SrMnCl6 (space group C2/c)
functional: r2SCAN+U+rVV10
on-site magnetic moment m_Mn: 3.15 μB

KTlMnF6 (space group P-31c)
functional: r2SCAN+U
on-site magnetic moment m_Mn: 4.27 μB

InPu2Br6 (space group P-31m)
functional: r2SCAN+U
on-site magnetic moment m_Pu: 5.21 μB

FrAmS2 (space group R-3m)
functional: r2SCAN+rVV10
on-site magnetic moment m_Am: 5.88 μB
on-site magnetic moment m_S: -0.12 μB